[r2SCAN meta-GGA] amorphous Si39Ca27B21Al13 oxynitride with 34% N (remark: a learned potential made the glass): εs = 8.184
[r2SCAN meta-GGA] glassy Nb0.31Hf0.3La0.26Y0.13Ox (remark: a learned potential made the glass): εs = 21.595